Simulation summary

PBEsol ΔSCF on r²SCAN+rVV10 geometries run on (101) surface of α-cristobalite SiO2 with a single-silanol density of 4.9 nm⁻², C atom (in C6H17HfN2; bonded to 3 H and N; 3.2 Å above the adsorbate-free surface's top heavy atom) of the adsorbed product of the step O-Hf(NEtMe)3* + H2 → O-HfH(NEtMe)2* + HNEtMe (earlier: Hf(NEtMe)4 binds at O-H and loses NEtMe as HNEtMe), coverage 0.61 per nm² (remark: not checked against measurements; the product may have lower forms) finished: C 1s binding-energy shift relative to gas-phase Hf(NEtMe)4 (C bonded to 3 H and N), averaged over 4 atoms of this kind = 0.39 eV
PBEsol ΔSCF on r²SCAN+rVV10 geometries run on hydroxylated (-111) surface of monoclinic HfO2 with 2.3 terminal and 2.3 bridging OH groups per nm², C atom (in C6H18N3Sn; bonded to 3 H and N; one of 6 alike) of the adsorbed product of the step O-H* + Sn(NMe2)4 → O-Sn(NMe2)3* + HNMe2, coverage 0.76 per nm² (remark: not checked against measurements; the product may have lower forms) finished: C 1s core-level shift relative to C bonded to 3 H and N in gas-phase Sn(NMe2)4 = -0.63 eV
RPBE ΔSCF on r²SCAN+rVV10 geometries run on clean Ir(111) surface, C atom (bonded to H and 2 C, and to Ir of the surface; one of 2 alike) of intact adsorbed Pt(MeCp)Me3, coverage 0.98 per nm² (remark: not checked against measurements) finished: core-level C 1s binding-energy shift (relative to C bonded to H, 2 C and Pt in gaseous Pt(MeCp)Me3, a mean over 2 such atoms, after adding the adsorbate-free surface's work function) = -0.77 eV
r²SCAN ΔSCF on r²SCAN+rVV10 geometries run on clean β-Si3N4(0001) surface, C atom (in C4H10AlO; bonded to 3 H and Al) of the adsorbed product of the step AlMe2(OiPr) → AlMe(OiPr)* + Me*, coverage 0.67 per nm² (remark: not checked against measurements; the surface is metastable, as it has a lower form; the product may have lower forms) finished: C 1s binding energy shift relative to C bonded to 3 H and Al in gas-phase AlMe2(OiPr) = -0.70 eV, initial-state part of the C 1s shift (relative to C bonded to 3 H and Al in gaseous AlMe2(OiPr)) = 0.52 eV, relaxation (final-state) contribution to the C 1s core-level shift relative to C bonded to 3 H and Al in gaseous (CH3)2AlOCH(CH3)2 = -1.22 eV
r²SCAN ΔSCF run on 4H-carborundum, Sc at the Si position adjacent to antisite Si on the C sublattice (Sc_Si–Si_C), 4H polytype, charge +3, on the Si site with 4 C at 1.88 to 1.89 Å and the C site with 4 Si at 1.89 Å, atom: C with 5 Si at 1.91 to 2.00 Å, 1.9 Å from the defect (remark: such values missed their lab check) finished: carbon 1s core-electron binding energy minus its value at the same site in the defect-free lattice = 2.08 eV, C 1s core-level shift with respect to the site-averaged pristine bulk value = 2.11 eV, initial-state C 1s binding-energy shift with respect to the corresponding site in the pristine crystal = 2.28 eV, final-state contribution to the C 1s core-level shift relative to the same site in the perfect crystal = -0.20 eV
r²SCAN ΔSCF on r²SCAN+rVV10 geometries run on (2×2)-O/Ru(0001) (0.25 ML, hcp hollow), C atom (bonded to 3 H and C; C-C 1.52 Å) of intact adsorbed ZnEt2, coverage 0.57 per nm² (remark: not checked against measurements; at best metastable, as a reacted form is lower) finished: C 1s CLS (reference: C bonded to 3 H and C in gas-phase Et2Zn, work function φ of the adsorbate-free surface added) = -1.26 eV, initial-state part of the C 1s shift (relative to C bonded to 3 H and C in gaseous ZnEt2, after adding the adsorbate-free surface's work function) = 1.43 eV, final-state (screening) part of the C 1s shift (relative to C bonded to 3 H and C in gaseous ZnEt2, after adding the adsorbate-free surface's work function) = -2.69 eV
PBEsol ΔSCF on r²SCAN+rVV10 geometries run on hydroxyl-covered (0001) face of alpha-Al2O3 bearing 15.3 bridged OH groups per square nanometre, C atom (in C4H12N2Zr; bonded to 3 H and N; one of 4 alike) of the adsorbed product of the step O-H* + O-Zr(NMe2)3* → (O)2Zr(NMe2)2* + HNMe2 (earlier: Zr(NMe2)4 binds at O-H and loses NMe2 as HNMe2), coverage 0.73 per nm² (remark: not checked against measurements; the product may have lower forms) finished: C 1s core-level shift (CLS) vs. gas-phase Zr(NMe2)4 C bonded to 3 H and N, mean of 8 alike atoms = -1.12 eV
PBEsol ΔSCF on r²SCAN+rVV10 geometries run on anatase TiO2(001) hydroxylated to 4.7 terminal OH groups/nm², C atom (in C7H11NTi; bonded to H, 2 C and Ti; one of 5 alike) of the adsorbed product of the step O-H* + O-Ti(C5H5)(NMe2)2* → (O)2Ti(C5H5)(NMe2)* + HNMe2 (earlier: TiCp(NMe2)3 binds at O-H and loses NMe2 as HNMe2), coverage 0.78 per nm² (remark: not checked against measurements; the real surface's full reconstruction is left out; the product may have lower forms) finished: core-level C 1s binding-energy shift (relative to C bonded to H, 2 C and Ti in gaseous TiCp(NMe2)3) = 0.02 eV
PBEsol ΔSCF on r²SCAN+rVV10 geometries run on hydroxylated monoclinic ZrO2(-111) surface (4.5 bridging OH/nm²), C atom (bonded to 3 H and C) of intact adsorbed BuPO3H2, coverage 0.75 per nm² (remark: not checked against measurements; at best metastable, as a reacted form is lower) finished: core-level C 1s binding-energy shift (relative to C bonded to 3 H and C in gaseous BuPO3H2) = -0.56 eV
PBEsol ΔSCF on HSE06 geometries run on SiO2/4H-SiC (polar faces), C atom (bonded to 4 Si at 1.86 to 1.91 Å; 3.1 Å from the defect's centre; 3.8 Å into the 4H-SiC from the interface at the Si face (0001) of 4H-SiC) at a C vacancy (charge +2; 6.4 Å into the 4H-SiC from the interface at the Si face (0001) of 4H-SiC) in a stack (remark: atoms' shifts narrowly missed their lab check; one small model of the interface) finished: C 1s BE shift (reference: mean peak position inside defect-free 4H-SiC) = 0.85 eV, initial-state contribution to the C 1s core-level shift relative to the mean line position inside defect-free 4H-SiC = 1.00 eV, final-state (FS) part of the carbon 1s photoemission line shift from the interior average of the 4H-SiC in the absence of the defect = -0.15 eV
PBEsol ΔSCF on r²SCAN+rVV10 geometries run on F-terminated Si(100)-(2×1) (one F per dimer atom), C atom (in C7H5CoO2; bonded to H, 2 C and Co; one of 5 alike) of reacted CoCp(CO)2 (inserted into a surface Si-Si bond), coverage 0.85 per nm² (remark: not checked against measurements; other products may be lower) finished: core-level C 1s binding-energy shift (relative to C bonded to H, 2 C and Co in gaseous CoCp(CO)2) = -0.48 eV